Computed values

Crystal & Space group & Theory & Result \\
\hline
PdAu5Sn8 & I-4 & r2SCAN meta-GGA & mean Bader charge (Pd) -0.64 e; mean Bader charge (Au) -0.80 e; mean Bader charge (Sn) 0.58 e \\
monoclinic CsFePuS$_3$ & P2$_1$/m & r2SCAN+rVV10 & field gradient Vzz (Cs) -8.04 ×10²¹ V/m²; field gradient's asymmetry (Cs) 0.58; quadrupole coupling size (Cs) 0.667 MHz; highest NQR line (Cs) 0.138 MHz; field gradient Vzz (Fe) -6.96 ×10²¹ V/m²; field gradient's asymmetry (Fe) 0.47 \\